First-principles data

## Mg2ZnN2 in No. 139
HSE06 results
computed smallest direct gap: 1.449 eV

## Cs2MoO2S2 in No. 15, biaxially strained by -1.2% in the (001) plane
r2SCAN results
remark: without LO-TO splitting
top optical phonon: 885 cm⁻¹

## GaAl3AsSb3 in No. 38, P = 4 GPa
PBEsol results
lowest optical phonon at the zone centre (negative if imaginary): 33.17 cm⁻¹

## LiZnAs (lithium zinc arsenide) in No. 194
PBEsol results
lowest optical phonon at the zone centre (negative if imaginary): -103.3 cm⁻¹

## CaB2S4 in Cccm
PET-OMat-S (machine-learned potential) results
remark: without LO-TO splitting
top optical phonon: 784 cm⁻¹

## Fr2PdH6 in No. 225, P = 2 GPa
RS-DDH results
computed smallest direct gap: 5.516 eV

## ZrVMo in No. 156
HSE06 results
bulk modulus: 166 GPa

## Ta2TiSi3C6 in No. 156, under +3.6% shear between [0001] and [11-20]
r2SCAN+SOC results
density of states within about 0.4 eV of the Fermi level: 0.284 states/eV per atom
energy relative to the unstrained cell: 2.752 meV/atom
shear stress: 2.017 GPa

## RuPtNiAl3 in No. 99
PBEsol results
energy of formation: -0.80 eV per atom

## CdSbBr in No. 11
rVV10 results
energy of formation: -0.55 eV per atom

## Y3RuAl3Sn2 in No. 189
PBEsol results
remark: without LO-TO splitting
top optical phonon: 349 cm⁻¹

## Zr2FeRh in No. 65
MACE-MPA-0 (machine-learned potential) results
highest zone-centre vibration of the computed cell: 216.8 cm⁻¹

## Rh2In3 in No. 164, under uniaxial strain of -1.6% in the [0001] direction
PET-OMat-S (machine-learned potential) results
energy relative to the unstrained cell: 2.461 meV/atom
uniaxial stress, positive in tension: -2.612 GPa

## CaMg2P2 in No. 164
r2SCAN+rVV10 results
volume: 21.4 Å³ per atom

## Cs2NaGaBr6 in No. 225, fixed Cs2NaInBr6 cell
PBEsol results
mean electronic relative permittivity: 3.440
long-wavelength refractive index (mean over directions): 1.855
birefringence (extraordinary less ordinary index): 0.000
lowest optical phonon at the zone centre (negative if imaginary): 12.96 cm⁻¹

## PdNiSn4 in No. 123, P = 4 GPa
HSEsol results
lowest optical phonon at the zone centre (negative if imaginary): 83.89 cm⁻¹